{"formula": "monoclinic thallous perrhenate", "xc": "r²SCAN shifted to the HSE06 gap", "long-wavelength refractive index": 2.04, "high-frequency dielectric constant": 4.17, "index of refraction at 589 nm": 2.11, "long-wavelength birefringence": 0.029, "double refraction for 589 nm light": 0.039, "Abbe number V_d": 22}
{"formula": "ZnInF4", "sg": "P1", "xc": "r²SCAN shifted to the HSE06 gap", "long-wavelength refractive index": 1.76, "high-frequency dielectric constant": 3.09, "index of refraction at 589 nm": 1.81, "long-wavelength birefringence": 0.171, "double refraction for 589 nm light": 0.233, "Abbe number V_d": 18}
{"formula": "Ag2PbMnF8", "sg": "P2/m", "xc": "r²SCAN+U shifted to the HSE06 gap", "long-wavelength refractive index": 1.89, "high-frequency dielectric constant": 3.58, "index of refraction at 589 nm": 2.08, "long-wavelength birefringence": 0.077, "double refraction for 589 nm light": 0.135, "direct absorption onset at α = 1 μm⁻¹ [eV]": 2.33}
{"formula": "KZnPuCl6", "sg": "P-31c", "xc": "r²SCAN+rVV10 shifted to the HSE06 gap", "long-wavelength refractive index": 1.66, "high-frequency dielectric constant": 2.76, "index of refraction at 589 nm": 1.68, "long-wavelength birefringence": 0.040, "double refraction for 589 nm light": 0.044, "Abbe number V_d": 51}
{"formula": "Sr2ZnN2", "sg": "I4/mmm", "xc": "r²SCAN shifted to the HSE06 gap", "long-wavelength refractive index": 2.36, "high-frequency dielectric constant": 5.59, "index of refraction at 589 nm": 2.69, "long-wavelength birefringence": 0.540, "double refraction for 589 nm light": 0.972, "direct absorption onset at α = 1 μm⁻¹ [eV]": 2.24}
{"formula": "Eu(NO3)3", "sg": "P21/c", "xc": "r²SCAN+rVV10 shifted to the HSE06 gap", "long-wavelength refractive index": 1.73, "high-frequency dielectric constant": 2.98, "index of refraction at 589 nm": 1.79, "long-wavelength birefringence": 0.168, "double refraction for 589 nm light": 0.203, "Abbe number V_d": 10}
{"formula": "NaCaPaS4", "sg": "Imma", "xc": "r²SCAN+rVV10 shifted to the HSE06 gap", "long-wavelength refractive index": 2.18, "high-frequency dielectric constant": 4.74, "index of refraction at 589 nm": 2.30, "long-wavelength birefringence": 0.179, "double refraction for 589 nm light": 0.232, "Abbe number V_d": 12}
{"formula": "Li3AlSb2", "sg": "Ibam", "xc": "r²SCAN shifted to the HSE06 gap", "long-wavelength refractive index": 3.18, "high-frequency dielectric constant": 10.1, "index of refraction at 589 nm": 3.96, "long-wavelength birefringence": 0.288, "double refraction for 589 nm light": 0.680, "direct absorption onset at α = 1 μm⁻¹ [eV]": 1.67}